Computed values

MgZn5O6 in Cm
functional: MACE-MPA-0 (machine-learned potential)
bulk modulus K: 129 GPa